Computed values

We ran r²SCAN on the (0001) surface of Sm2Co5Ga2 [R-3m] (ending in Sm over 3 Co) and found that its work function is 2.19 eV.
We ran r²SCAN on the (100) surface plane of YCuAgIn intermetallic [F-43m, #216] (outermost layer CuAg, subsurface YIn) and found that its work function is 4.11 eV.
When the (103) surface plane of barium palladium antimonide (BaPd₂Sb₂) [I4/mmm, #139] (outermost layer Pd, subsurface Sb) is calculated with r²SCAN+rVV10, the work function is 3.71 eV.
We ran r²SCAN on the (110) surface plane of ZrTi₂Al₄ intermetallic [I4/mmm, #139] (outermost layer Al, subsurface 2 Ti) and found that its work function is 4.54 eV.
When the (110) surface of Zr3Al2O [P4132] (ending in half a plane of Zr2O2 over Zr) is calculated with r²SCAN, the work function is 3.31 eV.
We ran r²SCAN on the (110) surface plane of LaSn intermetallic [Cmcm, #63] (outermost layer La, subsurface Sn) and found that its work function is 2.20 eV.
When the (0001) surface plane of thulium iridium boride (TmIr₃B₂) [P6/mmm, #191] (outermost layer half a plane of Ir, subsurface TmB₂) is calculated with r²SCAN, the work function is 4.36 eV.
We ran r²SCAN on the (010) surface plane of Mn₃NiIr₄ intermetallic [Pmmm, #47] (outermost layer MnNiIr₂, subsurface Mn₂Ir₂) and found that its work function is 4.82 eV.
We ran r²SCAN on the (0001) surface plane of Zr₅Pt₃ intermetallic [P6₃/mcm, #193] (outermost layer Zr₃Pt₃, subsurface 2 Zr) and found that its work function is 4.25 eV.
We ran r²SCAN on the (100) surface plane of titanium tantalum nitride (Ti₃TaN) [Pm-3m, #221] (outermost layer Ti₂N, subsurface TiTa) and found that its work function is 3.54 eV.
When the (100) surface plane of scandium germanide (Sc₅Ge₄) [Pnma, #62] (outermost layer Ge, subsurface 2 Sc and 2 Sc) is calculated with r²SCAN, the work function is 3.70 eV.
We ran r²SCAN+rVV10 on the (11-20) surface plane of silver indium selenide (AgInSe₂) [P3m1, #156] (outermost layer AgInSe₂, subsurface AgInSe₂) and found that its work function is 5.09 eV.
When the (100) surface plane of MgAu₅Ga intermetallic [P4/mmm, #123] (outermost layer Au₃Ga, subsurface MgAu₂) is calculated with r²SCAN, the work function is 4.78 eV.
We ran r²SCAN on the (001) surface of La3InO3 [C2/m] (ending in O over La) and found that its work function is 1.98 eV.
We ran r²SCAN on Heusler Co₂FeSi(111) surface (outermost layer Co, subsurface Si) and found that its work function is 3.93 eV.
We ran r²SCAN+rVV10 on the (110) surface plane of calcium yttrium selenide (Ca₃YSe₄) [Cmmm, #65] (outermost layer half a plane of Ca, subsurface 2 Se) and found that its work function is 3.01 eV.